{"formula": "gas-phase abstraction Cu(N,N'-diisopropylacetamidinate) + O → Cu(CH₃CH(CH₂)NC(CH₃)NCH(CH₃)CH₃) + OH", "case": "iPr-amd: N,N'-diisopropylacetamidinate", "xc": "r2SCAN-D4//ωB97X-D3(BJ)", "remark": "the same calculation in ωB97M-V missed its lab check on activation energies; the saddle lies below the separated products", "enthalpy of activation at 298 K (triplet pathway, from separated reactants) [kJ mol⁻¹]": -275.5}
{"formula": "the gas-phase protolysis Pt(MeCp)(CH3)3 + (CH3)3CNH2 → Pt((CH3)3CNH)(MeCp)(CH3)2 + CH4", "xc": "PBE0-D3(BJ)//ωB97X-D3(BJ)", "remark": "the same calculation in ωB97M-V missed its lab check on activation energies", "activation enthalpy ΔH‡ at 298 K for the singlet pathway from isolated reactants [kJ mol⁻¹]": 172.3}